DFT results

[DFT-r2SCAN] Pd6MgCa (space group P4/mmm): volumetric mass density = 9.04 g/cm^3, signed distance to the hull of all other phases (positive above) = 34 meV atom⁻¹, cohesive energy = 4.04 eV atom⁻¹, density of states at the Fermi level = 0.84 per eV per atom
[PBE surface energies in the Wulff construction] NbC (B1) structure at a richness in carbon of 1: {100} facet fraction = 99.6 %
[r2SCAN+rVV10] CsSi3P3 (space group P2/m): formation enthalpy = -0.37 eV atom⁻¹
[DFT-r2SCAN] CuHf2Sb3 (space group P-4m2): calculated bandgap = 0.00 eV
[DFT-HSE06] ZnYRbTe3 (space group Cmcm): calculated minimum direct band gap = 2.14 eV
[DFT-r2SCAN] Er2LiNS2 (space group P-3m1): formation enthalpy = -2.02 eV atom⁻¹
[diode avalanche simulation with ionisation coefficients from HSE06-matched PBE bands and PBE phonons] 1.1 µm of AlAs, doped to 1e15 cm⁻³: breakdown voltage VB = 51.2 V
[optB86b-vdW] ZrBr (space group R-3m): magnetic moment = 0.00 Bohr magnetons per atom